Calculated properties

| compound | space group | theory | volume [Å3/atom] |
|---|---|---|---|
| CsKS | F-43m | r2SCAN+rVV10 | 35.0 |